Simulation summary

At the r2SCAN level, Pd7InBi2Te2 (space group I4/mmm) shows a nearest-neighbour bond length d(Pd–Te) of 2.68 Å, a nearest-neighbour bond length d(Pd–Bi) of 2.71 Å and a nearest-neighbour bond length d(Pd–In) of 2.82 Å.
According to r2SCAN, AgBiO2 (space group P6_3/mmc) has a nearest-neighbour bond length d(Ag–O) of 2.06 Å and a nearest-neighbour bond length d(Bi–O) of 2.39 Å.
At the r2SCAN+rVV10 level, C14H20N2NaO2P (space group Cc) shows a nearest-neighbour bond length d(C–H) of 1.08 Å, a nearest-neighbour bond length d(C–N) of 1.37 Å, a nearest-neighbour bond length d(C–O) of 1.44 Å, a nearest-neighbour bond length d(P–N) of 1.65 Å and a nearest-neighbour bond length d(Na–O) of 2.30 Å.
At the r2SCAN level, Sr2CaSi6 (space group P6/mmm) shows a nearest-neighbour Si–Si distance of 2.35 Å, a nearest-neighbour bond length d(Ca–Si) of 3.27 Å and a nearest-neighbour bond length d(Sr–Si) of 3.28 Å.
According to r2SCAN, DyMn6Ge6 (space group P6/mmm) has a nearest-neighbour bond length d(Mn–Ge) of 2.52 Å, a nearest-neighbour Ge–Ge distance of 2.53 Å and a nearest-neighbour bond length d(Dy–Ge) of 2.80 Å.
At the r2SCAN level, Ca2Al3Sn (space group R-3m) shows a nearest-neighbour Al–Al distance of 2.79 Å, a nearest-neighbour bond length d(Al–Sn) of 2.98 Å and a nearest-neighbour bond length d(Ca–Sn) of 3.30 Å.
According to r2SCAN, Li3Au4Al (space group I4/mmm) has a nearest-neighbour bond length d(Li–Au) of 2.68 Å and a nearest-neighbour bond length d(Au–Al) of 2.69 Å.
At the r2SCAN level, La2NiAgZn (space group P2_1/m) shows a nearest-neighbour bond length d(Ni–Zn) of 2.48 Å, a nearest-neighbour bond length d(La–Ni) of 2.69 Å and a nearest-neighbour bond length d(Ag–Zn) of 2.74 Å.
According to r2SCAN, Sr3PtAg (space group P2_1/c) has a nearest-neighbour Pt–Pt distance of 2.88 Å, a nearest-neighbour Ag–Ag distance of 2.91 Å and a nearest-neighbour bond length d(Sr–Pt) of 3.04 Å.
According to r2SCAN, Ca3Cu2Ge4 (space group C2/m) has a nearest-neighbour bond length d(Cu–Ge) of 2.33 Å, a nearest-neighbour bond length d(Ca–Cu) of 3.17 Å and a nearest-neighbour bond length d(Ca–Ge) of 3.18 Å.
According to r2SCAN, Hf2N (space group P4_2/mnm) has a nearest-neighbour bond length d(Hf–N) of 2.22 Å.
According to r2SCAN+rVV10, La6Sb5As (space group C2/m) has a nearest-neighbour bond length d(La–As) of 3.15 Å and a nearest-neighbour bond length d(La–Sb) of 3.23 Å.
According to r2SCAN, La3PtO7 (space group Cmcm) has a nearest-neighbour bond length d(Pt–O) of 1.99 Å and a nearest-neighbour bond length d(La–O) of 2.33 Å.
At the r2SCAN+rVV10 level, C7H3F3O2 (space group P21/c) shows a nearest-neighbour bond length d(H–O) of 1.02 Å, a nearest-neighbour bond length d(C–H) of 1.08 Å, a nearest-neighbour bond length d(C–O) of 1.24 Å, a nearest-neighbour bond length d(C–F) of 1.33 Å and a nearest-neighbour C–C distance of 1.38 Å.
At the r2SCAN level, Cs2PaNp3O12 (space group P-1) shows a nearest-neighbour bond length d(Np–O) of 1.96 Å, a nearest-neighbour bond length d(Pa–O) of 2.12 Å and a nearest-neighbour bond length d(Cs–O) of 3.39 Å.
According to r2SCAN, LiBe4P3 (space group R-3m) has a nearest-neighbour bond length d(Be–P) of 2.09 Å and a nearest-neighbour bond length d(Li–P) of 2.70 Å.
At the r2SCAN level, YRuRhGa2 (space group I-4m2) shows a nearest-neighbour bond length d(Rh–Ga) of 2.43 Å, a nearest-neighbour bond length d(Ru–Ga) of 2.43 Å and a nearest-neighbour bond length d(Y–Ru) of 3.21 Å.
At the r2SCAN level, Ba2MgAg4Sn3 (space group P-4m2) shows a nearest-neighbour bond length d(Ag–Sn) of 2.79 Å, a nearest-neighbour bond length d(Mg–Ag) of 2.82 Å and a nearest-neighbour bond length d(Ba–Sn) of 3.64 Å.
According to r2SCAN+rVV10, Hf2AsSe6 (space group C2/m) has a nearest-neighbour bond length d(As–Se) of 2.64 Å and a nearest-neighbour bond length d(Hf–Se) of 2.64 Å.
At the r2SCAN level, Rb2IF5 (space group P-1) shows a nearest-neighbour bond length d(I–F) of 2.03 Å and a nearest-neighbour bond length d(Rb–F) of 2.68 Å.
According to r2SCAN+U, hexagonal CsNiF3 (space group P63/mmc) has a nearest-neighbour bond length d(Ni–F) of 2.02 Å and a nearest-neighbour bond length d(Cs–F) of 3.13 Å.
According to r2SCAN, CoPd2Ag (space group R3m) has a nearest-neighbour bond length d(Co–Pd) of 2.61 Å and a nearest-neighbour Ag–Ag distance of 2.75 Å.
At the r2SCAN level, Ca3Ag2Zn4 (space group C2/m) shows a nearest-neighbour Zn–Zn distance of 2.55 Å, a nearest-neighbour bond length d(Ag–Zn) of 2.65 Å and a nearest-neighbour bond length d(Ca–Zn) of 3.11 Å.
At the r2SCAN+rVV10 level, In2Te3 (space group C2/m) shows a nearest-neighbour bond length d(In–Te) of 2.87 Å.